Simulation summary

Experiment gives MgSiN2 (Pna21) a band gap of 5.6 eV (X-ray emission and absorption). Calculations on orthorhombic MgSiN₂ (space group Pna2₁, #33) with DD-RSH-CAM yield a calculated band gap of 6.5 eV.